Computed values

Formula, System, Method, Remark, Bond length O-As (to the surface) [Å], Bond length O-Ga (to the surface) [Å], Height above the adsorbate-free surface's top heavy atom [Å]
bare In₀.₅Ga₀.₅As(110) surface, "O atom (bonded to As and Ga of the surface) of adsorbed atomic O, coverage 0.69 × 10¹⁴ cm⁻²", r2SCAN+rVV10, the alloy is an ordered stand-in; a bond of the surface opens, 1.80, 1.81, 0.0